At the r²SCAN level, CoNiSi4 (space group P4/mmm) shows an electronic DOS at the Fermi energy of 0.17 per eV per atom.
At the r²SCAN level, Y2Cu7Al12 (space group P-3) shows an electronic DOS at the Fermi energy of 0.30 per eV per atom.
According to r²SCAN, Y3Co2Pd (space group P4/mmm) has an electronic DOS at the Fermi energy of 0.39 per eV per atom.
At the r²SCAN level, NiRhVS4 (space group Imma) shows an electronic DOS at the Fermi energy of 0.55 per eV per atom.
At the r²SCAN level, PtZnSb (space group F-43m) shows an electronic DOS at the Fermi energy of 0.33 per eV per atom.
At the r²SCAN level, Sr2Zn3Ga4Ge (space group P-4m2) shows an electronic DOS at the Fermi energy of 0.32 per eV per atom.
According to r²SCAN, CaCuSi3 (space group I4mm) has an electronic DOS at the Fermi energy of 0.18 per eV per atom.
At the r²SCAN level, RuZn2Al (space group Immm) shows an electronic DOS at the Fermi energy of 0.15 per eV per atom.
According to r²SCAN, FePd6Ag (space group P4/mmm) has an electronic DOS at the Fermi energy of 0.80 per eV per atom.
According to r2SCAN+rVV10, Ba2SnBi3 (space group Pnma) has an electronic DOS at the Fermi energy of 0.32 per eV per atom.
At the r²SCAN level, SmZn12 (space group I4/mmm) shows an electronic DOS at the Fermi energy of 0.18 per eV per atom.
At the r²SCAN level, Sc3SiC3 (space group Cmcm) shows an electronic DOS at the Fermi energy of 0.25 per eV per atom.
At the r²SCAN level, LaRhPdSbAs (space group P4/nmm) shows an electronic DOS at the Fermi energy of 0.39 per eV per atom.
According to r²SCAN, VAs (vanadium arsenide) (space group Cmcm) has an electronic DOS at the Fermi energy of 0.29 per eV per atom.
At the r²SCAN level, Sr2Ag3 (space group Immm) shows an electronic DOS at the Fermi energy of 0.39 per eV per atom.
According to r2SCAN+U, Mn13FeSi2O22 (space group P-3m1) has an electronic DOS at the Fermi energy of 0.19 per eV per atom.
According to r²SCAN, PtAl6Si2 (space group P-62m) has an electronic DOS at the Fermi energy of 0.23 per eV per atom.
At the r²SCAN level, Zr5AlPb2 (space group I4/mcm) shows an electronic DOS at the Fermi energy of 0.85 per eV per atom.
At the r²SCAN level, Y4FeBi (space group C2/c) shows an electronic DOS at the Fermi energy of 0.48 per eV per atom.
At the r²SCAN level, TmAgSn (space group P-62m) shows an electronic DOS at the Fermi energy of 0.13 per eV per atom.
According to r²SCAN, La3Ni4P4O2 (space group I4/mmm) has an electronic DOS at the Fermi energy of 0.39 per eV per atom.
According to r²SCAN, Li4TaO4 (space group I4/m) has an electronic DOS at the Fermi energy of 0.028 per eV per atom.
According to r²SCAN, Ti4Nb3Mo4 (space group C2/m) has an electronic DOS at the Fermi energy of 1.06 per eV per atom.
At the r²SCAN level, LaYZn2Ge2 (space group P63/mmc) shows an electronic DOS at the Fermi energy of 0.42 per eV per atom.
According to r²SCAN, LaRhAuGe2 (space group P4/nmm) has an electronic DOS at the Fermi energy of 0.45 per eV per atom.
At the r²SCAN level, Cr2N (dichromium nitride) (space group P-31m) shows an electronic DOS at the Fermi energy of 0.42 per eV per atom.
At the r²SCAN level, CuTi4Se8 (space group F-43m) shows an electronic DOS at the Fermi energy of 0.51 per eV per atom.
At the r²SCAN level, Fe2AsS3 (space group Pm) shows an electronic DOS at the Fermi energy of 0.073 per eV per atom.
At the r²SCAN level, Pd2PtAg5 (space group Immm) shows an electronic DOS at the Fermi energy of 0.36 per eV per atom.
According to r²SCAN, Pd12AgBi3 (space group P4/mmm) has an electronic DOS at the Fermi energy of 0.31 per eV per atom.
At the r²SCAN level, Ti6CN5 (space group C2/m) shows an electronic DOS at the Fermi energy of 0.34 per eV per atom.
At the r²SCAN level, NiPt6Ag (space group P4/mmm) shows an electronic DOS at the Fermi energy of 0.85 per eV per atom.